According to r²SCAN+rVV10, anti-Ruddlesden–Popper Ca₄Bi₂O has a volume of 26.1 Å³ per atom.